DFT results

thallium gold oxide TlAuO2 [R-3m], (11-20)-oriented surface
functional: r2SCAN
WF: 5.25 eV

(0001) hcp Ni surface
functional: r2SCAN
WF: 4.93 eV
measured: Ni (Fm-3m): work function 5.04 eV

Fe2TiAl [Fm-3m], (331) surface
functional: r2SCAN
WF: 4.12 eV

CaZr2Ir2 intermetallic [I4/mmm], (103)-oriented surface
functional: r2SCAN
WF: 3.12 eV

Hf3GaN [Cmcm], (010) surface
functional: r2SCAN
WF: 4.93 eV

Ti2IrGa3 intermetallic [P63/mmc], (10-14)-oriented surface
functional: r2SCAN
WF: 4.18 eV

nickel platinum silicide Ni2PtSi4 [C2/m], (510)-oriented surface, non-spin-polarized
functional: r2SCAN
WF: 4.91 eV

Zr6PtSn intermetallic [Pm-3], (211)-oriented surface
functional: r2SCAN
WF: 3.63 eV

calcium copper silicide CaCu2Si [Pnma], (201)-oriented surface
functional: r2SCAN
WF: 3.31 eV

cobalt aluminum silicide Co5Al4Si [P4/mmm], (110)-oriented surface
functional: r2SCAN
WF: 4.97 eV

KPd3Hg2 intermetallic [P6/mmm], (21-31)-oriented surface
functional: r2SCAN
WF: 3.83 eV

terbium mercury selenide Tb6HgSe4 [Cmcm], (130)-oriented surface
functional: r²SCAN+rVV10
WF: 3.11 eV